DFT results

IrTc2N (space group #187) by r2SCAN => heat of formation -0.15 eV per atom